| Compound | System | Theory | Remark | +2/+1 transition energy above the valence-band top of single-layer MoS₂ [eV] | +2/0 transition energy above the valence-band top of single-layer MoS₂ [eV] | +1/0 transition energy above the valence-band top of single-layer MoS₂ [eV] |
|---|---|---|---|---|---|---|
| V_O near the interface of amorphous SiO₂ deposited on monolayer MoS₂ | 4.0 Å into the amorphous SiO2 from interface 2, at a site bonded to 2 Si | r2SCAN+rVV10 | one site in one model; one charge is only metastable; the same calculation in HSE06 missed its lab check | -0.49 | -0.61 | -0.74 |